DFT results

Calculations on Zn on Si's site next to interstitial Fe in diamond cubic Si [Fd-3m] (charge -1, spin 3/2, about C3v symmetry, nucleus: Si with 4 Si at 2.35 to 2.39 Å and 1 Fe at 2.80 Å, 2.8 Å from the atom with the most spin, mean of 3 alike) with DD-PBE0 on HSE06 geometries (remark: the isotropic part lacks core polarization) yield an A_iso(²⁹Si) of -7.44 MHz and an anisotropic ²⁹Si hyperfine constant b (A∥ = a + 2b) of 0.79 MHz.